compound & symmetry & functional & mean atomic volume [Å3/atom] \\
\hline
Ca1 Ge2 Pd3 & P6/mmm & r2SCAN meta-GGA & 18 \\
YPdAuIn & F-43m & r2SCAN meta-GGA & 20 \\
K2UZrS6 & P21/c & r2SCAN+rVV10 & 25 \\
Ga1 Ni1 Pd1 Pt1 & Pmmm & r2SCAN meta-GGA & 14 \\